HSE06+D3 gives KNdCdTe3 (Cmcm) (remark: 4f moments left out) a total magnetic moment per atom of 0.00 Bohr magnetons per atom.
band alignment in G0W0 (on r²SCAN's bands) gives a (100)-oriented Ba2Bi2O5 surface (P21/c) an IP (G0W0) of 5.78 eV, a depth of the G0W0 quasiparticle conduction band edge below the vacuum level of 2.57 eV, a G₀W₀ band-edge margin for HER at pH 7 of 1.46 eV, a G0W0 driving force for oxygen evolution at pH 7 of 0.53 eV and a limiting driving force for water splitting at pH 7 on the most stable surface (G0W0) of 0.53 eV.
r²SCAN predicts that a (110)-oriented surface of warwickite MgGaO(BO3) has a surface energy σ of 1.07 J/m2.
PET-MAD, on structures that it relaxed and DFT didn't gives a (221)-oriented Fe3Ir5 surface (Cmmm) (remark: on (221), with the saddle 0.62 eV below the gas) a H2 dissociation barrier starting from the gas-phase molecule, with energies and relaxed structures from a machine-learned interatomic potential of 0.00 eV.
GGA-PBEsol predicts that Ir2Sn3 (P63/mmc) has a shear modulus of elasticity of 52 GPa and an E of 141 GPa.
r²SCAN predicts that Zr2V3Ru (P63/mmc) has a crystal density of 7.33 g/cm^3, an energy above the lowest-energy combination of other phases of 12 meV per atom, a cohesive energy E_c of 5.54 eV per atom and a total DOS at the Fermi energy of 0.73 per eV per atom.
r²SCAN gives NdTa2N4 (Cmcm) a shear modulus of elasticity of 156 GPa and an E of 391 GPa.
r²SCAN+rVV10 gives Cs8Cu16PdV7Se32 (P1) a computed energy band gap of 0.22 eV.